Crystal	System	Theory	Remark	ν̃_harm [cm-1]
α-cristobalite SiO2(101) surface with 4.9 single silanol groups per nm²	band of the Si-O stretch of O bonded to Si and Sn (mixed with the Sn-O stretch of O bonded to Si and Sn; one mode per cell) at the reacting site after the step Sn-O-H* + HfCl4 → Sn-O-HfCl3* + HCl (earlier: SnCl4 binds at O-H and loses Cl as HCl, then H2O replaces the grafted group's Cl with OH, releasing HCl (three times)), 1.6 nm² cell	rev-vdW-DF2	such values missed their lab check in r2SCAN+rVV10; the product may have lower forms	983